| Formula | Space group | Theory | Result |
|---|---|---|---|
| MnVF5 | Immm | r2SCAN+U | E(VB) − E(VB−1) in the spin channel of the valence-band maximum 0.04 eV |
| intermetallic BaRh2Ga2 | I4/mmm | r²SCAN | mean interband ε″ (800–2500 nm) 35 |